DFT results

MgV₃O(PO₄)₃ (P2₁/m, no. 11); r2SCAN+U; mean Bader basin volume (Mg) 5.8 Å³; mean Bader basin volume (V) 8.5 Å³; mean Bader basin volume (P) 2.8 Å³; mean Bader basin volume (O) 14.9 Å³
Ti₅Te₄ (I4/m, no. 87); r²SCAN; mean Bader basin volume (Ti) 13.2 Å³; mean Bader basin volume (Te) 35.6 Å³
Mn5B2P (I4/mcm); r²SCAN; mean Bader basin volume (Mn) 9.6 Å³; mean Bader basin volume (B) 8.4 Å³; mean Bader basin volume (P) 14.6 Å³
Mn2Fe7 (P-3m1); r²SCAN; mean Bader basin volume (Mn) 11.9 Å³; mean Bader basin volume (Fe) 12.7 Å³
TbFe(CN)6·4H2O (Cmcm); r2SCAN+rVV10; mean Bader basin volume (Tb) 13.6 Å³; mean Bader basin volume (Fe) 7.7 Å³; mean Bader basin volume (C) 10.8 Å³; mean Bader basin volume (O) 19.1 Å³; mean Bader basin volume (N) 19.9 Å³; mean Bader basin volume (H) 2.1 Å³
Ca₄SbS₂ (Cmcm, no. 63); r2SCAN+rVV10; mean Bader basin volume (Ca) 15.4 Å³; mean Bader basin volume (Sb) 53.8 Å³; mean Bader basin volume (S) 34.3 Å³
CrPt6Ga (P4/mmm); r²SCAN; mean Bader basin volume (Cr) 9.4 Å³; mean Bader basin volume (Pt) 16.6 Å³; mean Bader basin volume (Ga) 10.3 Å³
K₂LaCeS₄ (P2/m, no. 10); r2SCAN+rVV10; mean Bader basin volume (K) 21.3 Å³; mean Bader basin volume (La) 21.4 Å³; mean Bader basin volume (Ce) 20.7 Å³; mean Bader basin volume (S) 35.4 Å³
La₂GaAl₃ (Fmmm, no. 69); r²SCAN; mean Bader basin volume (La) 25.0 Å³; mean Bader basin volume (Ga) 31.9 Å³; mean Bader basin volume (Al) 23.2 Å³
CaNiZn (Imma, no. 74); r²SCAN; mean Bader basin volume (Ca) 13.5 Å³; mean Bader basin volume (Ni) 19.1 Å³; mean Bader basin volume (Zn) 18.8 Å³
Hf₂RhAl₃ (P6₃/mmc, no. 194); r²SCAN; mean Bader basin volume (Hf) 16.2 Å³; mean Bader basin volume (Rh) 29.4 Å³; mean Bader basin volume (Al) 12.7 Å³
BaMg₂Ni₉ (R3̄m, no. 166); r²SCAN; mean Bader basin volume (Ba) 20.1 Å³; mean Bader basin volume (Mg) 5.9 Å³; mean Bader basin volume (Ni) 14.8 Å³